Calculated properties

α-quartz SiO2 (P3_121), (0001)-plane biaxial strain: +2.25%, cell clamped out of plane; PET-OMAD-S (machine-learned potential); lowest Γ-point phonon frequency excluding acoustic modes (imaginary reported as negative): 107.2 cm-1
Zn3BeS4 (P3m1); DFT (PBEsol); lowest Γ-point phonon frequency excluding acoustic modes (imaginary reported as negative): 60.85 cm-1; relative permittivity εr (electronic contribution, averaged over directions): 5.827; polarization-averaged long-wavelength refractive index: 2.414; optical anisotropy Δn (ne − no): 0.049
4H-Ge, (10-10)-plane biaxial strain: +2.25%; Tersoff (force field); lowest Γ-point phonon frequency excluding acoustic modes (imaginary reported as negative): 74.53 cm-1
spinel Mg2SiO4; r2SCAN meta-GGA; lowest Γ-point phonon frequency excluding acoustic modes (imaginary reported as negative): 213.3 cm-1
GaInPSb (P3m1), pressurized to 6 GPa; DFT (PBE); lowest Γ-point phonon frequency excluding acoustic modes (imaginary reported as negative): -27.61 cm-1
ZrSSe (P3m1), uniaxial strain ∥ [11-20]: +2.4%, transverse dimensions constant; optB88-vdW; lowest Γ-point phonon frequency excluding acoustic modes (imaginary reported as negative): 104.9 cm-1
hcp Hf (P63/mmc); r2SCAN meta-GGA; lowest Γ-point phonon frequency excluding acoustic modes (imaginary reported as negative): 87.49 cm-1
ordered BeS0.8Se0.2 (I-4m2); PET-OMAD-S (machine-learned potential); lowest Γ-point phonon frequency excluding acoustic modes (imaginary reported as negative): 112.2 cm-1
AlP (P6_3mc), pressurized to 10 GPa; DFT-LDA; lowest Γ-point phonon frequency excluding acoustic modes (imaginary reported as negative): 75.34 cm-1; relative permittivity εr (electronic contribution, averaged over directions): 8.422; vs experimental value: AlP (F-43m) at ambient pressure: electronic permittivity 7.5 (300 K)
HfTe2 (P6_3/mmc); rev-vdW-DF2; lowest Γ-point phonon frequency excluding acoustic modes (imaginary reported as negative): 17.33 cm-1
rock-salt HfC, (001)-plane biaxial strain: -3%; DFT (PBEsol); lowest Γ-point phonon frequency excluding acoustic modes (imaginary reported as negative): 394.3 cm-1
NbW2MoC4 (Cmm2); MACE-MPA-0 (machine-learned potential); lowest Γ-point phonon frequency excluding acoustic modes (imaginary reported as negative): 145.0 cm-1
δ-WN; DFT (PBE); lowest Γ-point phonon frequency excluding acoustic modes (imaginary reported as negative): 448.3 cm-1
Ge11Sn (P3m1); SevenNet-0 (machine-learned potential); lowest Γ-point phonon frequency excluding acoustic modes (imaginary reported as negative): 19.40 cm-1
hcp Fe (P63/mmc); MACE-MPA-0 (machine-learned potential); lowest Γ-point phonon frequency excluding acoustic modes (imaginary reported as negative): 163.6 cm-1
Cu2AgAl (P-3m1); EAM (force field); lowest Γ-point phonon frequency excluding acoustic modes (imaginary reported as negative): 58.95 cm-1
AlB2 (P6/mmm); CHGNet 0.3.0 (machine-learned potential); lowest Γ-point phonon frequency excluding acoustic modes (imaginary reported as negative): 43.60 cm-1
Mo4CrVN6 (P3m1); PET-OMat-S (machine-learned potential); lowest Γ-point phonon frequency excluding acoustic modes (imaginary reported as negative): 97.73 cm-1
LaSbSc2O6 (R32); CHGNet 0.3.0 (machine-learned potential); lowest Γ-point phonon frequency excluding acoustic modes (imaginary reported as negative): -238.6 cm-1
ScBi2RuO6 (R3); PET-OMat-S (machine-learned potential); lowest Γ-point phonon frequency excluding acoustic modes (imaginary reported as negative): 75.26 cm-1
SiSn (P63mc); DFT (PBEsol); lowest Γ-point phonon frequency excluding acoustic modes (imaginary reported as negative): 44.61 cm-1
GaAl2NSb2 (Imm2); PET-OMAD-S (machine-learned potential); lowest Γ-point phonon frequency excluding acoustic modes (imaginary reported as negative): 60.19 cm-1
WC-type NbN; DFT (PBE); lowest Γ-point phonon frequency excluding acoustic modes (imaginary reported as negative): 510.0 cm-1
RuSi (P-6m2); SevenNet-l3i5 (machine-learned potential); lowest Γ-point phonon frequency excluding acoustic modes (imaginary reported as negative): 268.1 cm-1
BeSc2P2Te (P-6m2), on the lattice of BeSc2P2Se; DFT (PBE); lowest Γ-point phonon frequency excluding acoustic modes (imaginary reported as negative): 70.40 cm-1
Ge3P4 (P31c); r2SCAN meta-GGA; lowest Γ-point phonon frequency excluding acoustic modes (imaginary reported as negative): 60.87 cm-1
TiO2(B) (C2/m), pressurized to 2 GPa; GFN1-xTB (tight binding); lowest Γ-point phonon frequency excluding acoustic modes (imaginary reported as negative): 108.0 cm-1
GaInSc4N6 (C2/m); PET-MAD-S 1.6 (machine-learned potential); lowest Γ-point phonon frequency excluding acoustic modes (imaginary reported as negative): 106.9 cm-1
Hg2SSe (P3m1); DFT (PBEsol); lowest Γ-point phonon frequency excluding acoustic modes (imaginary reported as negative): 21.10 cm-1
HfPbO3 (Pm-3m), with the lattice vectors of PbRuO3; DFT (PBEsol) (remark: doubtful); lowest Γ-point phonon frequency excluding acoustic modes (imaginary reported as negative): -155.9 cm-1
InAl2P3 (P3m1), at 2 GPa; DFT (PBE); lowest Γ-point phonon frequency excluding acoustic modes (imaginary reported as negative): 63.52 cm-1; relative permittivity εr (electronic contribution, averaged over directions): 8.826
ordered Mg0.5Zn0.5O (Pmc2_1), ε_[100] = +0.8%, uniaxial; rigid-ion Morse (force field); lowest Γ-point phonon frequency excluding acoustic modes (imaginary reported as negative): 98.56 cm-1